Simulation summary

According to r²SCAN on HSE06 geometries, As on Si's site next to Pt on Si's site in diamond cubic Si [Fd-3m] (charge 0, spin 1/2, about Cs symmetry, nucleus: Si with 4 Si at 2.35 to 2.39 Å, 3.79 Å from the atom with the most spin, mean of 2 alike) has a spin density integrated over the atom's Voronoi cell of 0.024 electrons.